DFT results

Compound & Symmetry & Method & Calculated band gap [eV] \\
\hline
Ni$_2$ZrSi & P6$_3$/mmc & DFT-PBE & 0.00 \\
Co$_2$UO$_6$ & P$\bar{3}$1m & DFT-HSE06 & 2.61 \\
CuHg$_2$InSe$_4$ & I$\bar{4}$2m & HSE06 with spin-orbit coupling & 0.13 \\
Ti$_2$NbRu & P4/mmm & DFT-PBEsol & 0.00 \\
ScTaPt2Sn2 & I-42d & DFT-HSE06 & 1.53 \\
CoAlH$_6$ & R$\bar{3}$ & DFT-HSE06 & 2.83 \\
monoclinic chromium(II) sulfide & - & DFT-r2SCAN & 0.19 \\
BaFeO$_3$ & C2/m & DFT-r2SCAN & 0.26 \\